## MgZnO2 (space group Pmc21), Si on O's site, an ordered alloy, on the 2a site with 2 Mg + 2 Zn neighbours at a mean 1.98 Å
hybrid DFT (HSE06) results
remark: this charge state isn't settled
shortest Si–O bond length, q = +6: 1.63 Å
magnitude of the Si displacement from its lattice site for defect charge +6: 1.83 Å
shortest Si–O bond length, q = +5: 1.64 Å
magnitude of the Si displacement from its lattice site for defect charge +5: 1.83 Å
shortest Si–O bond length, q = +4: 1.68 Å
magnitude of the Si displacement from its lattice site for defect charge +4: 1.90 Å